Calculated properties

CsSe3S3 [P-1]; r²SCAN+rVV10; weighted surface energy γ̄ (Wulff shape) 0.18 J m-2; relative area of the most exposed facet family in the Wulff construction 20 %; degree of flatness of the equilibrium particle shape 1.26; elongation of the equilibrium crystal habit 1.04; Wulff shape sphericity Ψ 0.91; 5 nm particle formation energy -0.311 eV/atom